Calculated properties

At the r²SCAN level, AlB2N3 (Imm2) (+2% biaxial strain in the (010) plane, other dimensions held) shows a total energy per atom referenced to zero strain of 12.47 meV atom⁻¹ and a mean in-plane stress σ$_{∥}$ (positive = tensile) of 13.83 GPa.
According to r²SCAN+D3(BJ), ZrTi2S2Se4 (P3m1) has a lowest ω$_{opt}$(Γ) (< 0 if imaginary) of 24.96 1/cm.